DFT results

ordered BaCaZn$_{0.5}$Cd$_{0.5}$ [Pm, #6] by DFT-PBEsol -> energy of mixing from BaCaZn and BaCaCd in the Cmcm structure 5.459 meV/atom